First-principles data

B2 WMo [Pm-3m, #221], (001) biaxial strain, ε∥ = +2%, ε⊥ = 0; r²SCAN; average nearest-neighbor distance: 2.776 Å; minimum first-shell coordination distance d_min of W: 2.776 Å; longest W bond length in the first coordination shell: 2.776 Å
Ca1 Cl4 Ni1 [I4/mcm, #140]; AM05; mean atomic volume: 21.9 Å3/atom